Crystal & Space group & System & Functional & Remark & Result \\
\hline
LiLuSTe (11-20) & P3m1 & 8.2 Å film & DFT (PBEsol) & - & ionization energy 5.33 eV \\
TiNiCuAl intermetallic & - & (110) film, about 8 Å thick, with Ir for the outermost Al & DFT (PBEsol) & - & work function 4.87 eV \\
strontium telluride SrTe3 & P-42_1m & - & DFT (r2SCAN) & - & lowest optical phonon at the zone centre (negative if imaginary) 31.86 cm⁻¹ \\
BeHg3Te4 & Amm2 & Au substituting for Hg (site 2 of 2), 1 in 12 & SG4 & - & computed gap between filled and empty levels 0.000 eV \\
Sn3Ge12Si & P3m1 & F_i^× center, 48-atom cell, from the pure elements & DFT (r2SCAN) & - & formation energy -2.56 eV \\
hafnium nickel bismuth antimonide Hf2Ni2BiSb & C2/m & - & HSE06+D3(BJ) & doubtful: it includes the strain energy of another functional's geometry & formation energy -0.42 eV/atom \\
Y2CrMoCSi2 (010) & Cm & 5.6 Å film & PBEsol+DMFT & - & largest lasting moment of a d shell in the paramagnet 3.353 μB; largest instantaneous moment of a d shell 3.628 μB \\
Hf2CoSn intermetallic & P2_1/m & (100) surface plane, 5.4 Å film & DFT (r2SCAN) & - & mean distance to the nearest neighbour 2.584 Å; distance between the film's outermost nuclei 4.503 Å; shortest distance between two atoms 2.511 Å \\
CuPN2 & I-42d & - & TASK & - & computed widest gap near the Fermi level 2.367 eV; computed gap between filled and empty levels 2.367 eV \\
indium gallium aluminum nitride InGa3Al3N7 & R3m & V_Al^× center (site 1 of 3), 42-atom cell & DFT (r2SCAN) & - & mean outward shift of the defect site's first shell of neighbours 0.286 Å; largest shift of a host atom 0.328 Å \\
Y2CoAl intermetallic & P4/mmm & (110) surface plane, 7.2 Å film & WC & - & net magnetic moment 0.10 μB/atom \\
Y3NiIn3Sn2 intermetallic & P-62m & (10-10) surface plane, 6.5 Å film & DFT (r2SCAN) & - & computed band gap 0.00 eV \\
indium gallium aluminum arsenide In4Ga2AlAs7 & Cm & - & r²SCAN0 & - & computed widest gap near the Fermi level 1.431 eV; computed gap between filled and empty levels 1.431 eV \\
gold copper indium telluride AuCuIn2Te4 & I-42m & - & hybrid DFT (HSE06) & - & computed widest gap near the Fermi level 0.449 eV; computed gap between filled and empty levels 0.449 eV \\
Ti6V2CN3 & Cm & - & DFT (r2SCAN) & - & density of states within about 0.4 eV of the Fermi level 0.619 states/eV per atom \\
In4P3As & P3m1 & - & DFT (r2SCAN) & - & computed smallest direct gap 0.742 eV \\